Calculated properties

## Mn2Pd3Cu in P4/mmm, no. 123
N12 results
remark: not the ground state
density of states within about 0.4 eV of the Fermi energy: 0.450 states/eV per atom
spin polarization near the Fermi level: -31.23 %
largest local spin magnetic moment μ_spin: 3.799 Bohr magnetons

## NbMoN in P3m1, no. 156
MS0 results
theoretical bandgap: 0.00 eV

## calcium sulfate in I41/a, no. 88, In-for-Ca substitution, 1 in every 8 substituted
TASK results
total magnetic moment per cell: 1.01 Bohr magnetons
largest local spin magnetic moment μ_spin: 0.543 Bohr magnetons

## TiTaIn2 in P4/mmm, no. 123
SevenNet-0 (machine-learned potential) results
C11: 118.2 GPa
C12: 122.6 GPa
C13: 102.6 GPa
C33: 137.7 GPa
C44: 35.16 GPa

## (001)-oriented BaMgO2 surface in Pnma, no. 62, slab thickness = 12.0 Å
SevenNet-0 (machine-learned potential) results
surface energy per unit area: 0.75 J m-2

## AgCuCdSiS4 in I-4, no. 82, Sb-for-Cd substitution, 1 in every 4 substituted
r²SCAN+rVV10 results
remark: doubtful
total magnetic moment per cell: 0.111 Bohr magnetons
largest local spin magnetic moment μ_spin: 0.030 Bohr magnetons

## Nb2CN in P63/mmc, (11-20) surface, 7.8 Å film
GGA-PBEsol results
theoretical bandgap: 0.00 eV

## Ag2PdF4, film with its surfaces parallel to the (010) planes, ca. 9 Å thick, in the ordered crystal's own setting, outermost F sites occupied by H
HSEsol results
theoretical bandgap: 2.14 eV

## ZrTaIr2 in P4/mmm, no. 123, Co-for-Ir substitution, 1 in every 16 substituted
AM05 results
remark: doubtful: it includes the strain energy of another functional's geometry
substitutional energy: 1.02 eV

## MgHf12In3 in P4/mmm
GGA-PBEsol results
formation energy: -0.12 eV atom⁻¹

## Ti3MoCo2Si3 in Amm2, no. 38
r2SCAN meta-GGA results
volume per atom: 13.5 A^3/atom

## (001)-oriented Pb2CdS3 surface in Cmcm, no. 63, slab thickness = 11.7 Å
DFT-LDA results
VBM depth below vacuum: 4.81 eV

## Zr2Ti3VC6 in P4/mmm, no. 123, Ta-for-Ti substitution (site 2 of 2), 1 in every 12 substituted
r2SCAN meta-GGA results
density of states within about 0.4 eV of the Fermi energy: 0.269 states/eV per atom

## Cu3AlTe4 in P-43m, Ga substituting for Al, 1 in 4
r2SCAN meta-GGA results
substitutional energy: 0.66 eV

## W2AgCuAl8 in P312, no. 149, Ta-for-W substitution (next to 9 Al and 3 Cu), 1 in every 6 substituted
WC results
remark: doubtful: it includes the strain energy of another functional's geometry
substitutional energy: -0.20 eV

## (110)-oriented ZnHfN2 surface in I-42d, no. 122, slab thickness = 6.6 Å
HSE06 hybrid DFT results
theoretical bandgap: 2.07 eV